DFT results

MgAg₁₂Zn₆ (R-3); DFT-r2SCAN; magnetization M: 0.0 Bohr magnetons per atom
Na₂ZnBr₄ (Pnma); DFT-HSE06; calculated direct band gap: 5.13 eV; calculated electronic band gap Eg with SOC included: 4.96 eV
LaNiSi2 (Cmcm); DFT-r2SCAN; mean energy for a set of vacant lattice sites: 1.77 eV
PaPt3 (P63/mmc), (10-10) surface; DFT-r2SCAN; γ_surf: 1.6 J/m2
Pt₃CuAl (Cmcm); DFT-r2SCAN; crystal density: 15.96 g/cm^3; formation energy with respect to competing phases: 12 meV atom⁻¹; E_coh: 5.53 eV per atom; DOS at EF: 0.38 per eV per atom
Co₃N (P6₃22); DFT-r2SCAN; bulk modulus K: 203 GPa
Pt₃Si (Pnma), (101) surface plane; DFT-r2SCAN; WF: 5.4 eV
Pd5B2 (C2/c), (110) surface; DFT-r2SCAN; γ_surf: 1.7 J/m2